formula  space group  system  method  remark  result
Fe7Ni  P2/m  -  PBEsol  -  total magnetic moment per atom 2.09 μB/atom
Ru₃Mo₂  P3m1  4 GPa  rSCAN  -  N(E) within ~0.2 eV of EF 0.867 states/eV per atom
CmCl3  P63/m  +1.2% shear strain between [11-20] and [1-100]  r²SCAN  -  lowest zone-center optical phonon frequency (negative if imaginary) 63.83 1/cm
MgCdS2  P-4m2  -  r²SCAN  -  conduction-band effective mass 0.24 m_e
ScSb₃Se₄TeS  Pm  1.5 GPa  rev-vdW-DF2  doubtful: the gap is so narrow that the bands may be crossed or inverted  calculated bandgap 0.14 eV
Ba₄SbO₆  R3̄c  -  HSE06  -  formation enthalpy -2.24 eV atom⁻¹
Pb₆SSe₄Te  P3m1  -  r²SCAN  doubtful  harmonic mean of the directional hole effective masses 0.148 m_e
Pb₂Cd₂SSe₃  P3m1  -  PBEsol  -  mass per unit volume 5.989 g/cm^3; mean NN distance 2.704 Å; length of lattice vector a 4.275 Å; lattice parameter c 15.91 Å; ⟨dNN⟩ (Pb site, 4-fold coordination) 2.910 Å
hafnium titanate  Pmmn  -  PBEsol  -  cell volume per atom 10.2 Å³/atom
AlGa₄InP₆  Pmm2  -  HSE06  -  longest P bond length in the first coordination shell 2.516 Å
LaScAl2O6  P-3m1  +1.5% uniaxial strain along [11-20], other dimensions held  r²SCAN  -  median optical excitation energy 9.525 eV; E_strained − E_unstrained 1.649 meV atom⁻¹; uniaxial stress (tension positive) 3.381 GPa
rock-salt GaN  Fm-3m  +0.75% biaxial strain in the (110) plane  LDA  -  E_strained − E_unstrained 1.673 meV atom⁻¹; direction-averaged in-plane stress σip (positive for tension) 4.211 GPa
HgAg₂GeSOTe₂  P1  ε_biax = -0.5% in the (001) plane  PBEsol  -  E_strained − E_unstrained 0.166 meV atom⁻¹; direction-averaged in-plane stress σip (positive for tension) -0.200 GPa
WIr2Co  Amm2  -  MACE-MPA-0 (machine-learned potential)  -  cell volume per atom 13.8 Å³/atom
Ag₈V  I4/mmm  alternating spin-up and spin-down (001) planes  PBEsol  -  length of lattice vector a 8.558 Å; lattice parameter c 4.070 Å; mass per unit volume 10.18 g/cm^3; mean NN distance 2.836 Å
Zr₆Ag₇F₃₁  R3̄  uniaxial strain ∥ [112̄0]: +1%, transverse dimensions constant  PBEsol  -  E_strained − E_unstrained 0.505 meV atom⁻¹; uniaxial stress (tension positive) 1.294 GPa
C₂₈H₁₂F₄N₄O₂S₂  P1̄  4 GPa  r²SCAN+D3(BJ)-ATM  doubtful  harmonic mean of the directional hole effective masses 0.899 m_e
SnGeSi₄C₄  Cm  ε_biax = -1.2% in the (010) plane  PBEsol  -  cell volume per atom 12.8 Å³/atom
Ag₆Co₂Ti₃Zr₅  I4mm  2.5 GPa  r²SCAN  doubtful  cell volume per atom 17.6 Å³/atom
B2NSb  -  sheet, +2.25% biaxial strain in its plane  r²SCAN  -  E_strained − E_unstrained 10.97 meV atom⁻¹; mean in-plane stress (σxx + σyy)/2 (negative in compression) 2.324 N/m
ZnSrGe₂O₆  R3̄  -  rigid-ion Morse (force field)  -  shear modulus (VRH average) 47.80 GPa; E_VRH 123.2 GPa; c11 288.1 GPa; c12 98.60 GPa; c13 24.52 GPa; c33 116.3 GPa
GaAl₃Ba₂O₈  P3  -  OFR2  -  cell volume per atom 15.0 Å³/atom
HfZrSnTe6  R-3  -  r²SCAN+D3(BJ)  -  mass per unit volume 6.699 g/cm^3; mean NN distance 2.901 Å; length of lattice vector a 6.997 Å; lattice parameter c 40.48 Å; ⟨dNN⟩ (Te site, 3-fold coordination) 2.917 Å
RhCa₂  Fm3̄m  -  PBEsol  -  N(E) within ~0.2 eV of EF 0.789 states/eV per atom; average Fermi velocity 3.888 10⁵ m/s